Compound; Symmetry; Case; Theory; Result
Ba4Hf3TiO12; Im-3m, no. 229; -; HSE06; theoretical energy gap 4.3 eV
LiGaTiO4; P4122, no. 91; -; r²SCAN; V/N 10 Å^3/atom
ZrNiGe; Pnma; -; r²SCAN; theoretical energy gap 0.0 eV
Ba3Pb5S8; Pmm2, no. 25; -; r2SCAN+rVV10; "m_h* along the heaviest direction 0.64 m0; vertical energy spacing from the valence band edge to the next band below 0.13 eV; smallest splitting between the lowest and next conduction bands near the conduction band minimum 0.00 eV; minimum splitting between the top two valence bands near the VBM 0.00 eV; absolute CBM offset between spin channels 0.00 eV; magnitude of the exchange splitting of the valence band edge 0.00 eV"
ZnC2N3; C2/m; -; r2SCAN+rVV10; total magnetic moment per atom 0.0 μ_B/atom
ScRh6P4; P-6, no. 174; -; r²SCAN; total magnetic moment per atom 0.0 μ_B/atom
LiCu2Si2; I4/mmm, no. 139; wavelength: 800, thickness: 10; PBEsol; "b* 16; C* 16; solar absorptance of a flat surface 33 %; luminous transmittance in daylight (10 nm film) 45 %; energy width of the hyperbolic regime 0.00 eV; polarization-dependent reflectance difference (800 nm) 5 points"
BaMg2PdPt; I4mm, no. 107; -; LDA; total magnetic moment per atom 0.0 μ_B/atom